DFT results

Within HSEsol, monoclinic Mg<sub>2</sub>B<sub>2</sub>C (space group No. 12) is found to have a V/N of 13.0 Å³/atom.
orthorhombic InAl<sub>3</sub>AsSb<sub>3</sub> (space group No. 38) was studied in PET-OMat-S (machine-learned potential), where its V/N equals 30.0 Å³/atom.
MnFe2Ni (space group I4/mmm) (+1% biaxial strain in the (001) plane) was studied in HSE12s (remark: doubtful), where its V/N equals 13.8 Å³/atom.
Within DFT (r2SCAN), tetragonal SrPtGe<sub>3</sub> (space group No. 107) is found to have a V/N of 20.6 Å³/atom.
Mg4InGaSb2N8 (space group Pm) was studied in DFT-PBEsol, where its V/N equals 13.4 Å³/atom.
tetragonal ordered InP<sub>0.2</sub>Sb<sub>0.8</sub> (space group No. 82) was studied in DFT (r2SCAN), where its V/N equals 33.1 Å³/atom.
Within rev-vdW-DF2, hexagonal LaPdPb (space group No. 186) is found to have a V/N of 26.0 Å³/atom.
Within PET-OMAD-S (machine-learned potential), trigonal SrZnBiH (space group No. 156) is found to have a V/N of 21.8 Å³/atom.
TiRh5 (space group Cmmm) was studied in HISS, where its V/N equals 13.6 Å³/atom.
hexagonal Ca<sub>2</sub>Zn<sub>2</sub>SiAl (space group No. 187) was studied in hybrid DFT (HSE06) (remark: doubtful: it relaxed to a cell whose proportions differ from the given one's by over 8%), where its V/N equals 22.4 Å³/atom.
Within hybrid DFT (HSE06), tetragonal CuNi<sub>2</sub>Co<sub>3</sub> (space group No. 123) is found to have a V/N of 11.5 Å³/atom.
Within hybrid DFT (HSE06), rhombohedral GaAl<sub>3</sub>PSb<sub>3</sub> (space group No. 160) is found to have a V/N of 27.1 Å³/atom.
trigonal HfTi<sub>2</sub>S<sub>4</sub>Se<sub>2</sub> (space group No. 164) was studied in r2SCAN+D3(BJ), where its V/N equals 21.2 Å³/atom.
Within DFT (r2SCAN), tetragonal La<sub>2</sub>BiO<sub>2</sub> (space group No. 139) is found to have a V/N of 23.7 Å³/atom.
tetragonal SrRhSn (space group No. 129) was studied in r2SCAN+D3(BJ)-ATM, where its V/N equals 25.5 Å³/atom.
orthorhombic Li<sub>2</sub>CdI<sub>4</sub> (space group No. 65) was studied in MACE-MPA-0 (machine-learned potential), where its V/N equals 32.8 Å³/atom.
monoclinic Ca<sub>6</sub>Se<sub>3</sub>S<sub>2</sub> (space group No. 12) was studied in MACE-MPA-0 (machine-learned potential), where its V/N equals 27.2 Å³/atom.
Within PET-OMat-S (machine-learned potential), tetragonal TaSn (space group No. 139) is found to have a V/N of 22.9 Å³/atom.
Within hybrid DFT (HSE06), CaEuSn4 (space group P2/m) is found to have a V/N of 31.3 Å³/atom.
tetragonal Al<sub>3</sub>NP<sub>2</sub> (space group No. 115) (uniaxially strained by -1.5% along [001]) was studied in r2SCANh, where its V/N equals 16.3 Å³/atom.
Within DFT (LDA), trigonal Ti<sub>3</sub>NbAl<sub>2</sub> (space group No. 164) is found to have a V/N of 15.7 Å³/atom.
Within r2SCAN+rVV10, triclinic SnPbCl<sub>2</sub>I<sub>2</sub> (space group No. 2) is found to have a V/N of 34.9 Å³/atom.
Within GFN1-xTB (tight binding), Ga4BAs5 (space group R3m) is found to have a V/N of 21.8 Å³/atom.
Within mBEEF, Mg2V4CN (space group P-3m1) is found to have a V/N of 12.9 Å³/atom.